Calculated properties

CIN (#129) by rVV10 (remark: doubtful) -> m_e* 0.86 m_0
MnSi6 (Cmcm), on the lattice of MnAl6 by r²SCAN+rVV10 -> total magnetic moment per atom 0.37 μB/atom
CaCu2GeS4 (#121) by MACE-MPA-0 (machine-learned potential) -> E_form -0.75 eV atom⁻¹
CoPtAl2 (P21), +1.5% uniaxial strain along [100], other dimensions held by GGA-PBEsol -> average DOS within approximately ±0.2 eV of the Fermi level 0.644 states/eV per atom, DOS spin polarization near E_F -21.56 %, highest spin magnetic moment among all atomic sites 0.631 μ_B, energy difference ΔE with respect to the unstrained lattice 2.430 meV/atom, σ_uniaxial (tensile > 0) 3.957 GPa
Ba2GeSe2S2 (P21/m), on the lattice of Ba2SiSe2S2 by GLLB-SC -> calculated direct band gap 3.156 eV
Co7Au2 (#162) by SevenNet-l3i5 (machine-learned potential) -> arithmetic mean of the Voigt and Reuss shear moduli 49.49 GPa, Hill-averaged Young's modulus 132.8 GPa, C11 224.9 GPa, C12 125.1 GPa, C13 77.12 GPa, C33 250.9 GPa
LuAgO2 (#194) by r²SCAN -> average volume per atom 15.7 Å³/atom
Mg2Zn3S4Se (#44) by r²SCAN -> calculated VBM–CBM gap 2.84 eV
InSbGeTe4, sheet by LDA (remark: doubtful) -> CBM depth below vacuum 4.64 eV
Sc3GeN2 (#194), at 1.5 GPa by PET-MAD-S 1.6 (machine-learned potential) -> average volume per atom 13.7 Å³/atom
Na2NiO2 (#71) by r²SCAN -> longest Na–X distance (X = first-shell neighbor) 2.308 Å
rutile-type SiO2 by r²SCAN -> density ρ 4.266 g/cm3, mean nearest-neighbour (NN) spacing 1.762 Å, a 4.183 Å, lattice constant c 2.673 Å, smallest separation between any silicon atom and another atom 1.762 Å; vs lab value: density = 4.287 g/cm³ (stishovite), a = 4.18 Å (stishovite, 296 K, X-ray diffraction)
NiAu2CuIn2 (#156) by r²SCAN (remark: doubtful: it includes the strain energy of another functional's geometry) -> E_form -0.05 eV atom⁻¹
VTi2Si2C5 (#156), on the lattice of NbTi2Si2C5 by GGA-PBEsol -> total magnetic moment per atom 0.04 μB/atom
Y5Rh2O12 (#12) by MACE-MPA-0 (machine-learned potential) -> average volume per atom 13.5 Å³/atom
ordered SrSe0.25Te0.75 (#65) by LDA -> incompressibility 44 GPa
Sr3Mg2Ag2Sb4 (#164) by TASK -> calculated direct band gap 1.220 eV
La2TiN2S2 (#139) by LDA (remark: doubtful: it includes the strain energy of another functional's geometry) -> E_form -2.13 eV atom⁻¹
In3GaPAs3 (#8), -1% biaxial strain in the (001) plane by GW (G0W0@r²SCAN) -> calculated direct band gap 0.660 eV
Li4FeN2 (#71) by HSE (remark: doubtful: this method may have relaxed the cell to another structure than the given one) -> average DOS within approximately ±0.2 eV of the Fermi level 0.132 states/eV per atom, DOS spin polarization near E_F 50.80 %, highest spin magnetic moment among all atomic sites 2.269 μ_B
TaTcIrAl (F-43m) by PBEsol+DMFT -> calculated VBM–CBM gap 0.00 eV
ScMnGe (Pnma) by HSE (remark: not the ground state) -> calculated VBM–CBM gap 0.00 eV
Hf3Co2Ir2Si5 (#25) by MACE-MPA-0 (machine-learned potential) -> average volume per atom 16.5 Å³/atom
Rb5AgO2S (#123) by r²SCAN (remark: doubtful) -> orientationally averaged effective hole mass (harmonic average) 2.161 m_0
Y6WS12 (#148) by r²SCAN -> orientationally averaged effective hole mass (harmonic average) 0.648 m_0
PdPbS (Pca21) by PET-OMat-S (machine-learned potential) -> E_form -0.32 eV atom⁻¹
ZrIr3Ga2 (#123), at 5 GPa by HSE -> average volume per atom 14.7 Å³/atom
FeCo4Mn (P6/mmm) by rVV10 -> lowest zone-centre optic mode frequency (negative when imaginary) -116.3 cm⁻¹
PSF3 (#31), at 8 GPa by HSE06+BSE -> exciton binding energy (lowest direct state) 1.812 eV, energy of the lowest optically active exciton 4.552 eV, BSE refractive index at 589 nm 1.762
Al4InGaN2 (#187) by LDA -> average DOS within approximately ±0.2 eV of the Fermi level 0.190 states/eV per atom
In2Bi (#225) by SCAN -> calculated VBM–CBM gap 0.00 eV
Ti4C2TeSe (#187), on the lattice of Zr4C2TeSe by GGA-PBEsol -> arithmetic mean of the Voigt and Reuss shear moduli 53.01 GPa, Hill-averaged Young's modulus 119.2 GPa, C11 157.8 GPa, C12 33.79 GPa, C13 4.67 GPa, C33 96.94 GPa